First-principles data

## alpha-V2O5 [No. 59], Mo on the vanadium site (Mo_{V})
r2SCAN+rVV10 with HSE06 band edges results
remark: further charges may be stable
emission FWHM at 300 K for hole capture in charge state 0: 0.50 eV

## Cr4GeS8 [No. 216], (110) slab, terminated by S (out of CrS2), with CrS (out of CrS2) and Cr2GeS4 beneath
DFT-r2SCAN results
sphere-integrated magnetic moment of the topmost chromium atoms: 2.61 μB

## U2O2Cl5 [Cmmm]
r2SCAN+U results
U–O nearest-neighbor distance: 2.06 Å
U–Cl nearest-neighbor distance: 2.75 Å

## Ge3Se4 [No. 12], (20-1) slab, Se-terminated, with Ge beneath
DFT-r2SCAN results
change in distance of the outermost Se atoms from the slab midplane on relaxation: 0.05 Å

## RhSiTe [No. 14], (001) slab, Te-terminated, with Si beneath
DFT-r2SCAN results
surface energy σ: 1.0 J/m^2

## Ba2Al2O5 [Imma], interstitial O
r2SCAN with HSE06 band edges results
remark: further charges may be stable; The perfect crystal gains by a distortion that a defect or a carrier set off in another calculation, so it is probably unstable at 0 K, and these numbers are for the undistorted form
(-1/-2) charge transition level above the VBM: 1.54 eV
(-1/-2) charge transition level below the CBM: 2.62 eV

## MnFe3Si4 [R3], (01-12) surface, ending in Si over FeSi
DFT-r2SCAN results
vacuum work function: 4.9 eV

## PtIn6Ge2O9 [Fm-3m], Pt on In's site
r2SCAN with HSE06 band edges results
(-2/-3) charge transition level above the VBM: 1.98 eV
(-2/-3) charge transition level below the CBM: 0.56 eV